Calculated properties

Task: estimate the HSE06 on r2SCAN+rVV10 geometries result for a 5-layer stack of H-MoTe2 in AbA BcB CaC AbA BcB stacking (sites lettered from the bottom, anions in capitals) (remark: not checked against measurements).
Answer: conduction band edge at a fraction 0.60 of the path from Γ to K with respect to the vacuum level above the slab -3.930 eV, proportion of the conduction-band-edge state localised in layer 1 from the bottom 28 %, proportion of the conduction-band-edge state localised in layer 2 from the bottom 40 %, proportion of the conduction-band-edge state localised in layer 3 from the bottom 23 %, proportion of the conduction-band-edge state localised in layer 4 from the bottom 7 % and proportion of the conduction-band-edge state localised in layer 5 from the bottom 1 %

Task: estimate the HSE06 on r2SCAN+rVV10 geometries result for 5L WS2 (AbA BcB AbA BaB AbA) (sites lettered from the bottom, anions in capitals) (remark: not checked against measurements).
Answer: conduction band edge at a fraction 0.53 of the path from Γ to K with respect to the vacuum level above the slab -3.824 eV, proportion of the conduction-band-edge state localised in layer 1 from the bottom 4 %, proportion of the conduction-band-edge state localised in layer 2 from the bottom 12 %, proportion of the conduction-band-edge state localised in layer 3 from the bottom 33 %, proportion of the conduction-band-edge state localised in layer 4 from the bottom 36 % and proportion of the conduction-band-edge state localised in layer 5 from the bottom 14 %

Task: estimate the r2SCAN+rVV10 result for a 5-layer stack of MoS2 in AbA BcB CbC BcB CbC stacking (sites lettered from the bottom, anions in capitals) (remark: not checked against measurements).
Answer: conduction band edge at K with respect to the vacuum level above the slab -4.439 eV, proportion of the conduction-band-edge state localised in layer 1 from the bottom 100 %, proportion of the conduction-band-edge state localised in layer 2 from the bottom 0.00 %, proportion of the conduction-band-edge state localised in layer 3 from the bottom 0.00 %, proportion of the conduction-band-edge state localised in layer 4 from the bottom 0.00 % and proportion of the conduction-band-edge state localised in layer 5 from the bottom 0.00 %

Task: estimate the r2SCAN+rVV10 result for a 5-layer stack of BN in Ab Bc Ab Bc Cb stacking (sites lettered from the bottom, anions in capitals) (remark: not checked against measurements).
Answer: E_C(M) − E_vac,top -1.162 eV, proportion of the conduction-band-edge state localised in layer 1 from the bottom 0.00 %, proportion of the conduction-band-edge state localised in layer 2 from the bottom 9 %, proportion of the conduction-band-edge state localised in layer 3 from the bottom 23 %, proportion of the conduction-band-edge state localised in layer 4 from the bottom 43 % and proportion of the conduction-band-edge state localised in layer 5 from the bottom 25 %

Task: estimate the rev-vdW-DF2 with spin-orbit coupling result for a 5-layer stack of WSe2 in AbA BaB CbC BcB CbC stacking (sites lettered from the bottom, anions in capitals) (remark: not checked against measurements).
Answer: conduction band edge at a fraction 0.56 of the path from Γ to K with respect to the vacuum level above the slab -4.086 eV, proportion of the conduction-band-edge state localised in layer 1 from the bottom 4 %, proportion of the conduction-band-edge state localised in layer 2 from the bottom 23 %, proportion of the conduction-band-edge state localised in layer 3 from the bottom 44 %, proportion of the conduction-band-edge state localised in layer 4 from the bottom 18 % and proportion of the conduction-band-edge state localised in layer 5 from the bottom 10 %

Q: What does r2SCAN+rVV10 give for a 5-layer stack of GaS in AbbA BccB AbbA BccB AbbA stacking (sites lettered from the bottom, anions in capitals) (remark: not checked against measurements)?
A: The E_C(M) − E_vac,top is -3.873 eV, the proportion of the conduction-band-edge state localised in layer 1 from the bottom is 2 %, the proportion of the conduction-band-edge state localised in layer 2 from the bottom is 26 %, the proportion of the conduction-band-edge state localised in layer 3 from the bottom is 45 %, the proportion of the conduction-band-edge state localised in layer 4 from the bottom is 26 % and the proportion of the conduction-band-edge state localised in layer 5 from the bottom is 2 %.